- germanium nitride [I-43d], C substituting for N, 12.5% C doping: r2SCAN+D3(BJ) calculated energy gap between occupied and unoccupied states 0.837 eV